DFT results

At the DD-PBE0 on HSE06 geometries level, a Ge–Si defect pair (Ge_Si–Si_i) in diamond cubic elemental silicon (Fd-3m) (charge +1, spin 1/2, about Cs symmetry, nucleus: Si with 6 Si at 2.41 to 2.53 Å, part of the defect and with the most spin) (remark: this charge is never the stable one) shows a net spin on the atom (in its Voronoi cell) of 0.215 electrons.
According to PBEsol on HSE06 geometries, a B–B defect pair (B_C–B_Si) in 4H-carborundum (4H polytype, charge -1, spin 1/2, on the hexagonal site of Si and the quasi-cubic site of C, about Cs symmetry, nucleus: Si with 4 C at 1.88 to 1.90 Å, 4.65 Å from the atom with the most spin, mean of 2 alike) has a net spin on the atom (in its Voronoi cell) of 0.021 electrons.